When Al2 Ga1 Ge2 Ru1 Sc3 [No. 38] is calculated with DFT (r2SCAN), the quadrupole coupling size (Ga) is 40.4 MHz, the highest NQR line (Ga) is 20.9 MHz, the field gradient Vzz (Al) is -3.38 ×10²¹ V/m², the field gradient's asymmetry (Al) is 0.50, the quadrupole coupling size (Al) is 12.0 MHz and the highest NQR line (Al) is 3.44 MHz.
When KLi2AsS4 [I-42m] is calculated with DFT (r2SCAN), the quadrupole coupling size (Li) is 0.139 MHz, the highest NQR line (Li) is 0.070 MHz, the field gradient Vzz (As) is -0.11 ×10²¹ V/m², the field gradient's asymmetry (As) is 0.00, the quadrupole coupling size (As) is 0.826 MHz and the highest NQR line (As) is 0.413 MHz.